Simulation summary

r2SCAN ΔSCF on r2SCAN+rVV10 geometries gives a surface Mo atom (bonded to O and 10 Mo, and to O and C of the adsorbate; 1.1 Å below the adsorbate-free surface's top heavy atom) beside intact adsorbed MeCHO on Mo(110)-(2×1) with 0.5 ML of O in threefold hollow sites (areal coverage of 0.89 per square nanometer) a Mo 3d5/2 core-level binding energy (CLBE, Fermi-level reference, aligned to one measured peak) of 228.32 eV, a ΔEB(Mo 3d5/2) relative to the substrate line of 0.42 eV, a ΔBE_initial(Mo 3d5/2) vs. substrate peak of 0.50 eV and a final-state term of ΔEB(Mo 3d5/2) relative to the substrate peak of -0.08 eV.